{"compound": "VTaCSe2", "space_group": "P3m1", "system": "isolated sheet, 1 monolayer", "method": "DFT-LDA", "density of states within about 0.2 eV of the Fermi level [states/eV per atom]": 0.221}